Calculated properties

- RbLiZnS2 (C2/c): DFT (r2SCAN) cell volume per atom 22 Å³/atom
- CaInAl (P6̄2m): DFT (PBEsol) cell volume per atom 24 Å³/atom
- HfMnPtRh (F-43m): SCAN (remark: doubtful: it includes the strain energy of another functional's geometry) formation energy per atom -0.9 eV per atom
- cubic perovskite caesium calcium bromide, +1% uniaxial strain along [001]: DFT (PBEsol) lowest optical phonon frequency at Γ (imaginary shown as negative) 28.13 cm^-1
- In₂GaAsSb₂ (P4̄m2), at 2 GPa: HISS calculated bandgap energy 0.8 eV
- BiSbSe₃ (R3m), at 3 GPa: rVV10 lowest optical phonon frequency at Γ (imaginary shown as negative) 50.29 cm^-1
- CsRb2MnO4 (I-4): WC net spin moment 0.2 μ_B/atom
- Na₃Ag₂AuF₆ (C2/m), +1.6% biaxial strain in the (001) plane: DFT (r2SCAN) longest Ag–neighbour distance in the first coordination sphere 2.071 Å, ε⊥ (normal to the (001) plane) -0.745 %
- MgLaCuAu (R3m): DFT (PBEsol) DOS within ~0.2 eV of EF 0.668 states/eV per atom, average vF 4.876 10⁵ m/s, GH 27.37 GPa, Young's modulus (Voigt–Reuss–Hill average) 72.52 GPa, elastic tensor component C11 115.8 GPa, elastic tensor component C12 57.56 GPa
- GaB₂N₂P (I4̄m2): DFT (PBEsol) elastic tensor component C13 135.6 GPa, elastic tensor component C33 414.8 GPa, elastic tensor component C44 196.7 GPa, Poisson's ratio from the Hill-averaged bulk and shear moduli 0.194, empirically estimated Vickers hardness 24.85 GPa, longitudinal wave velocity of the polycrystalline aggregate 9.974 km/s
- WAlO₄ (C2/m), +2% biaxial strain in the (001) plane: DD-r²SCANH calculated bandgap energy 2.8 eV
- barium digermanate (C2/c): DFT (PBEsol) formation energy per atom -2.1 eV per atom
- BaTl₂Te₄ (Cccm): PET-OMAD-S (machine-learned potential) (remark: without LO-TO splitting) highest Γ-point phonon frequency 151 cm^-1
- NbMnRu₂ (P4/mmm): AM05 DOS within ~0.2 eV of EF 0.546 states/eV per atom, average vF 3.795 10⁵ m/s, spin polarisation in the vicinity of the Fermi level 46.47 %, largest local spin magnetic moment μ_spin 3.254 Bohr magnetons
- LaCuAl₂Ga (I4mm), -3% biaxial strain in the (001) plane: DFT (PBEsol) (remark: without LO-TO splitting) highest Γ-point phonon frequency 309 cm^-1
- TiTaMo₂Ge₂ (P4mm): MS-B86bl cell volume per atom 16 Å³/atom